First-principles data

r2SCAN+rVV10 run on BCoW [P-62m, No. 189] finished: maximum atomic magnetic moment μ_max = 0.84 Bohr magnetons, saturation magnetization = 0.00 T, unsigned degree of spin polarisation at E_F = 0.0 %, energy change from FM to the most stable non-FM ordering = -9 meV per magnetic atom
GGA-PBE run on ceria (CeO2) [Fm-3m], no spin finished: enthalpy of formation = -3.4 eV per atom; vs experiment: CeO2 (fluorite, Fm-3m): formation enthalpy -3.761 eV/atom (298 K)
r²SCAN run on CaNi₂Si₂ [I4/mmm, No. 139] finished: enthalpy of formation = -0.7 eV per atom
HSE run on lead metatantalate [P-31m, No. 162] finished: theoretical E_g^dir = 4.42 eV